| Crystal | Space group | System | Theory | Remark | Energy of formation [eV/atom] |
|---|---|---|---|---|---|
| Al2Se2S3 | C2/m | - | SevenNet-0+D3(BJ) (machine-learned potential) | - | -0.65 |
| HfZrAg | P4/mmm | - | DFT (LDA) | doubtful: it includes the strain energy of another functional's geometry | -0.11 |
| Sr2Ta2O7 (strontium pyrotantalate) | C2/m | - | DFT-PBEsol | - | -3.04 |
| Sc2Rh4ZnSn | R-3m | - | DFT-PBEsol | - | -0.87 |
| Ta3Al2C | P4132 | - | DFT (LDA) | doubtful: it includes the strain energy of another functional's geometry | -0.47 |
| Y3ScPd8Cu4 | Immm | - | DFT-PBEsol | - | -0.63 |
| SnSSe | C2/c | sheet, 1 layer | r2SCAN+rVV10 | doubtful: it includes the strain energy of another functional's geometry | -0.46 |
| Al2B5N5As2 | R3m | - | rVV10 | - | -0.41 |
| Li2SiSe3 | Cmc21 | - | DFT (LDA) | - | -0.86 |
| MnSnSe4 | P2/m | - | DFT-r2SCAN | doubtful: it includes the strain energy of another functional's geometry | -0.51 |
| Ca3Pd4Bi2 | C2/m | - | PET-OMat-S (machine-learned potential) | - | -0.65 |
| Mo2HfTaC2N2 | C2/m | - | DFT-r2SCAN | - | -0.66 |